First-principles data

Compound	Symmetry	Case	Method	Remark	Result
pyridine adsorbed on fluorinated monoclinic HfO2(001), with 7.6 bridging F per nm²	-	coverage 0.95 per nm², intact	r2SCAN+rVV10	one of several forms of this termination; the surface is metastable, as it has a lower form	net Bader charge on the adsorbate 0.12 e; vacuum level shift on adsorption -1.30 eV
bare W(110)	-	reaction SiH2(NEt2)2 → SiH(NEt2)2* + H* (SiH2(NEt2)2 = bis(diethylamino)silane) at a full inhibitor layer of (dimethylamino)trimethylsilane (bound by SiMe3(NMe2) → SiC5H14N* + ½ H2; 2.0 per nm²), 1.48 nm² cell, gas at 10 Pa	transition-state theory on r2SCAN+rVV10	not checked against measurements; from a constrained structure, not a true saddle; the inhibitors move aside, over an unknown barrier; the top may be a constrained point on the way into the layer; with estimated vibrations	log10 of the net rate per site in s⁻¹, ignoring competing reactions (150 °C) -3.8; log10 of the net rate per site in s⁻¹, ignoring competing reactions (250 °C) -3.6; log10 of the net rate per site in s⁻¹, ignoring competing reactions (350 °C) -3.5
α-Al₂O₃	R3̄c	Ni interstitial, charge +2, 2 unpaired electrons, no free-carrier scattering, 1e20 defects/cm³, averaged over directions	r2SCAN + T-matrix and Boltzmann transport	this method missed its lab check on dopants that give free carriers; the defect's scattering is probably a little low; leaves out scattering by the defect's spin or reorientation	lattice thermal conductivity at 200 K 51.7 W/(m K); lattice thermal conductivity at 400 K 22.4 W/(m K); lattice thermal conductivity at 600 K 15.2 W/(m K)
Ta	Im3̄m	unsupported 0.7-nm-thick nanosheet with (110) faces, made, 3 atomic layers, 300 K, current along [1-1-1]	PBEsol on rescaled r2SCAN geometries	not checked against measurements	ballistic conductance per width (Fermi level shifted by -0.2 eV) 13.5 G₀/nm; ballistic conductance per width (Fermi level shifted by -0.1 eV) 12.9 G₀/nm; ballistic conductance per width (Fermi level shifted by +0.1 eV) 13.6 G₀/nm; ballistic conductance per width (Fermi level shifted by +0.2 eV) 13.7 G₀/nm
gas-phase reaction Ru(dmap)3 → Ru(dmap)2 + dmap	-	dmap: 1-dimethylamino-2-propoxo	r2SCAN-D4//PBE0-D3(BJ)	not checked against measurements; a ground state's spin is unsure	bond dissociation enthalpy at 298 K 250.9 kJ/mol
interstitial H in amorphous In-Ga-Zn oxide (In:Ga:Zn = 2:1:1)	-	171-atom sample no. 8, Fermi level at the conduction band minimum, against ½H2	DD-PBE0	a learned potential made the glass; not checked against measurements; includes a lasting rearrangement of the glass	formation energy at the most stable site (charge -1, as a hydroxyl beside two trapped electrons) -0.47 eV
InGaZnO₄ with an amorphous structure	-	H atom (neighbours Zn at 1.61 Å (which has 3 O), Ga at 1.90 Å (5 O); nearest O at 2.55 and 2.55 Å) at an O vacancy holding one H (charge -1; as H on metal; the missing O was bonded to 1 In, 1 Ga and 1 Zn; nearest metals In at 1.6 Å, Ga at 1.7 Å, Zn at 2.5 Å, Zn at 2.7 Å and Ga at 3.7 Å)	LAK on r2SCAN geometries	such values missed their lab check, which had only other elements; a learned potential made the glass; metals trap two of the electrons, and in HSE06 such forms are almost never as stable as charge +1	quadrupole coupling C_Q of ²H 0.063 MHz; field-gradient asymmetry η 0.32
clean NiAl(110)	-	Al atom (bonded to 3 N, and to Ni of the surface) of intact adsorbed Al(NMe2)3, coverage 1.08 per nm²	r2SCAN ΔSCF on r2SCAN+rVV10 geometries	not checked against measurements	core-level Al 2p3/2 binding-energy shift (relative to Al bonded to 3 N in gaseous Al(NMe2)3, after adding the adsorbate-free surface's work function) -0.93 eV; initial-state part of the Al 2p3/2 shift (relative to Al bonded to 3 N in gaseous Al(NMe2)3, after adding the adsorbate-free surface's work function) 1.52 eV; final-state (screening) part of the Al 2p3/2 shift (relative to Al bonded to 3 N in gaseous Al(NMe2)3, after adding the adsorbate-free surface's work function) -2.45 eV